When the (0001) surface of Nb2Ni3Ga (P63/mmc) is calculated with the study of adsorption in the RPA (on RPBE's orbitals and structures), the RPA site-preference energy of CO (top minus best other site) is 0.23 eV.
When the (0 1 0) surface of Al2Fe3Ge (C2/m, no. 12) is calculated with r2SCAN+rVV10, the surface energy σ is 1.65 J/m².
We ran DFT-r2SCAN on LuFe2Co (R-3m) and found that its volume per atom is 14.8 Å3/atom.
When ZnNi2O5 (C2/m, no. 12) is calculated with DFT-r2SCAN, the E_form is -0.98 eV/atom.
When Cu16Hg7BeGe8S32 (Cm) is calculated with r2SCANh, the net magnetization is 0.00 Bohr magnetons per atom.
We ran r2SCANh on NiBa3O4 (R-3, no. 148) and found that its calculated electronic band gap is 2.97 eV.
We ran DFT-r2SCAN on Ge3SiO8 (P3221, no. 154) and found that its volume per atom is 13.3 Å3/atom.
When the (0 0 1) surface of Sr2SiSe4 (Ama2, no. 40) is calculated with r2SCAN+rVV10, the surface energy σ is 0.54 J/m².